[DD-PBE0 on HSE06 geometries] m-hafnia, tungsten–magnesium complex (WHf–MgHf), charge -1, spin 1/2, about C1 symmetry, nucleus: W with 7 O at 1.86 to 2.22 Å, part of the defect and with the most spin (remark: transition-metal guests' couplings missed their lab check; the orbital term is left out, and may be large; the isotropic part lacks core polarization): ¹⁸³W anisotropic HFCC (A∥ − A_iso)/2 = -33.1 MHz